rubidium lithium mercury sulfide RbLiHgS<sub>2</sub> (space group I-4m2), light: 450, lifetime: 1, gap: G0W0, bands: semilocal | a photovoltaic cell's simulation (drift-diffusion, with G0W0's gap and AMSET on r2SCAN's bands) | cell efficiency under the laser at 450 nm: 60.8 % | open-circuit voltage under the laser at 450 nm: 2.04 V | short-circuit current per watt under the laser at 450 nm: 352 mA/W | fill factor under the laser at 450 nm: 85 %
calcium uranium arsenide Ca<sub>3</sub>UAs<sub>4</sub> (space group I4/mmm) | a photovoltaic cell's simulation (drift-diffusion, with HSE06's gap and AMSET on r2SCAN's bands) | cell efficiency under the laser at 450 nm: 3.6 % | fill factor under the laser at 450 nm: 53 % | short-circuit current per watt under the laser at 450 nm: 360 mA/W | open-circuit voltage under the laser at 450 nm: 0.19 V
π-erbium orthoborate | a photovoltaic cell's simulation (drift-diffusion, with HSE06's gap and AMSET on r2SCAN's bands) | cell efficiency under the laser at 450 nm: 0.00 %
MgHgTe2 (space group Pmn21) | a photovoltaic cell's simulation (drift-diffusion, with HSE06's gap and AMSET on r2SCAN's bands) | cell efficiency under the laser at 450 nm: 25.5 % | fill factor under the laser at 450 nm: 81 % | short-circuit current per watt under the laser at 450 nm: 361 mA/W | open-circuit voltage under the laser at 450 nm: 0.87 V
Sb<sub>4</sub>SiSe<sub>8</sub> (space group F-43m) | a photovoltaic cell's simulation (drift-diffusion, with HSE06's gap and AMSET on r2SCAN's bands) | cell efficiency under the laser at 450 nm: 15.1 % | fill factor under the laser at 450 nm: 75 % | short-circuit current per watt under the laser at 450 nm: 362 mA/W | open-circuit voltage under the laser at 450 nm: 0.56 V
ZnMgNd<sub>2</sub>As<sub>2</sub>O<sub>2</sub> (space group P-4m2) | a photovoltaic cell's simulation (drift-diffusion, with HSE06's gap and AMSET on r2SCAN's bands) | cell efficiency under the laser at 450 nm: 36.19 % | fill factor under the laser at 450 nm: 84 % | short-circuit current per watt under the laser at 450 nm: 324 mA/W | open-circuit voltage under the laser at 450 nm: 1.33 V
ZnNdAsO (space group P4/nmm) | a photovoltaic cell's simulation (drift-diffusion, with HSE06's gap and AMSET on r2SCAN's bands) | cell efficiency under the laser at 450 nm: 11.24 % | fill factor under the laser at 450 nm: 68 % | short-circuit current per watt under the laser at 450 nm: 157 mA/W | open-circuit voltage under the laser at 450 nm: 1.06 V
chalcopyrite magnesium germanium arsenide | a photovoltaic cell's simulation (drift-diffusion, with HSE06's gap and AMSET on r2SCAN's bands) | cell efficiency under the laser at 450 nm: 38.45 % | fill factor under the laser at 450 nm: 86 % | short-circuit current per watt under the laser at 450 nm: 363 mA/W | open-circuit voltage under the laser at 450 nm: 1.24 V